First-principles data

Task: estimate the vdW-DF2 result for neutral antisite Te on the Mo sublattice (next to 5 S and 1 Te) in MoWS3Te (Pm, no. 6) (24-atom simulation cell, with respect to the elemental phases) (remark: doubtful: it includes the strain energy of another functional's geometry).
Answer: defect formation energy 7.38 eV